{"compound": "hexagonal intermetallic CuInBi", "space_group": "P63mc", "method": "PET-OMAD-S (machine-learned potential)", "remark": "without LO-TO splitting", "highest optical phonon frequency at Γ [cm⁻¹]": 149}
{"compound": "Zn2SnSiAs4", "space_group": "I-42m", "system": "at 1 GPa", "method": "DFT-LDA", "remark": "without LO-TO splitting", "highest optical phonon frequency at Γ [cm⁻¹]": 417}
{"compound": "trigonal Hf2ZrCN2", "space_group": "P3m1", "method": "PET-MAD-S 1.6 (machine-learned potential)", "remark": "without LO-TO splitting", "highest optical phonon frequency at Γ [cm⁻¹]": 573}
{"compound": "rhombohedral Cd2Mn3SSe4", "space_group": "R3m", "system": "on the lattice of Cd2Zn3SSe4", "method": "DFT (PBEsol)", "remark": "without LO-TO splitting", "highest optical phonon frequency at Γ [cm⁻¹]": 324}
{"compound": "tetragonal Au2CdGeTe4", "space_group": "I-42m", "system": "on the lattice of Au2CdSiTe4", "method": "PET-MAD-S 1.6 (machine-learned potential)", "remark": "without LO-TO splitting", "highest optical phonon frequency at Γ [cm⁻¹]": 213}
{"compound": "hexagonal FrLuS2 (francium lutetium sulfide)", "space_group": "P63/mmc", "method": "PET-MAD-S 1.6 (machine-learned potential)", "remark": "without LO-TO splitting", "highest optical phonon frequency at Γ [cm⁻¹]": 278}
{"compound": "tetragonal Y2SnMoO8 (yttrium tin molybdenum oxide)", "space_group": "I-4", "method": "CHGNet 0.3.0+D3(BJ) (machine-learned potential)", "remark": "without LO-TO splitting", "highest optical phonon frequency at Γ [cm⁻¹]": 797}
{"compound": "ZrSe3", "space_group": "P21/m", "system": "+2% uniaxial strain along [010], other dimensions held", "experimental value": "unstrained ZrSe3 (ZrSe3 type, P21/m): highest zone-centre phonon = 302 cm⁻¹ (Ag mode, Se-Se pair stretch, Raman)", "method": "HSE06+D3(BJ)", "remark": "without LO-TO splitting", "highest optical phonon frequency at Γ [cm⁻¹]": 311}
{"compound": "CaSiF6", "space_group": "Fm-3m", "method": "DFT (PBEsol)", "remark": "without LO-TO splitting", "highest optical phonon frequency at Γ [cm⁻¹]": 710}
{"compound": "orthorhombic CsK2Br3 (cesium potassium bromide)", "space_group": "Immm", "system": "at 4 GPa", "method": "DFT (PBEsol)", "remark": "without LO-TO splitting", "highest optical phonon frequency at Γ [cm⁻¹]": 166}
{"compound": "monoclinic LaYMo2N6 (lanthanum yttrium molybdenum nitride)", "space_group": "Pm", "system": "+2.4% uniaxial strain along [001], other dimensions held", "method": "r2SCAN meta-GGA", "remark": "without LO-TO splitting", "highest optical phonon frequency at Γ [cm⁻¹]": 936}
{"compound": "SrCaO4", "space_group": "C2", "method": "MACE-MPA-0 (machine-learned potential)", "remark": "without LO-TO splitting", "highest optical phonon frequency at Γ [cm⁻¹]": 811}
{"compound": "rhombohedral HgZn3STe3", "space_group": "R3m", "method": "PET-OMAD-S+D3(BJ) (machine-learned potential)", "remark": "without LO-TO splitting", "highest optical phonon frequency at Γ [cm⁻¹]": 315}
{"compound": "monoclinic Sn4PbGeS2Te4", "space_group": "Cm", "method": "DFT (PBEsol)", "remark": "without LO-TO splitting", "highest optical phonon frequency at Γ [cm⁻¹]": 215}
{"compound": "Ag2ZnSnS4", "space_group": "Pc", "system": "+0.75% biaxial strain in the (001) plane", "method": "r2SCAN meta-GGA", "remark": "without LO-TO splitting", "highest optical phonon frequency at Γ [cm⁻¹]": 349}
{"compound": "rhombohedral InGeTe2", "space_group": "R-3m", "method": "BEEF-vdW", "remark": "without LO-TO splitting", "highest optical phonon frequency at Γ [cm⁻¹]": 127}
{"compound": "Ca2GeTe3", "space_group": "P-3m1", "method": "PET-OMAD-S (machine-learned potential)", "remark": "without LO-TO splitting", "highest optical phonon frequency at Γ [cm⁻¹]": 220}
{"compound": "monoclinic In3SiCN3", "space_group": "Pm", "method": "PET-OMat-S (machine-learned potential)", "remark": "without LO-TO splitting", "highest optical phonon frequency at Γ [cm⁻¹]": 736}
{"compound": "monoclinic K3BiSe4 (potassium bismuth selenide)", "space_group": "C2/m", "system": "on the lattice of Ag3BiSe4", "method": "DFT (PBEsol)", "remark": "without LO-TO splitting", "highest optical phonon frequency at Γ [cm⁻¹]": 341}
{"compound": "L12 Pt3Sn", "space_group": "Pm-3m", "method": "HSE06 hybrid DFT", "remark": "without LO-TO splitting", "highest optical phonon frequency at Γ [cm⁻¹]": 175}
{"compound": "rhombohedral CuF3 (copper fluoride)", "space_group": "R-3c", "system": "+2.4% biaxial strain in the (10-10) plane", "method": "WC", "remark": "without LO-TO splitting", "highest optical phonon frequency at Γ [cm⁻¹]": 533}
{"compound": "LiTiRhSn", "space_group": "F-43m", "method": "DFT (PBEsol)", "remark": "without LO-TO splitting", "highest optical phonon frequency at Γ [cm⁻¹]": 416}
{"compound": "WV2S2Se4", "space_group": "Cm", "method": "rVV10", "remark": "without LO-TO splitting", "highest optical phonon frequency at Γ [cm⁻¹]": 373}
{"compound": "Cu3In2Ge", "space_group": "P6/mmm", "system": "on the lattice of Ni3In2Ge", "method": "r2SCAN meta-GGA", "remark": "without LO-TO splitting", "highest optical phonon frequency at Γ [cm⁻¹]": 284}